crystal  space group  system  theory  remark  highest Γ-point phonon frequency [cm^-1]
Sr2AlVO6  Fm-3m  -  N12  without LO-TO splitting  797
POFCl2  P21/c, #14  -  HSE06+D3(BJ)  without LO-TO splitting  1350
cobalt telluride (CoTe5)  P2/m, #10  under 3 GPa pressure  HISS  without LO-TO splitting  248
Ta-Nb compound TaNb7  P4/mmm, #123  -  GFN1-xTB (tight binding)  without LO-TO splitting  167